Crystal  Symmetry  System  Functional  Work function [eV]
Ti5GeSb2  #140  (101) facet, 9.2 Å film  r2SCAN  3.89
Ag6ZnSn2 intermetallic  #71  (110) facet, 11.4 Å film  r2SCAN  4.48